First-principles data

Crystal & Space group & Functional & DOS within ~0.4 eV of E$_{F}$ [states/eV per atom] \\
\hline
Cu$_{2}$ZrAs$_{2}$ & P$\bar{3}$m1, no. 164 & SG4 & 0.219 \\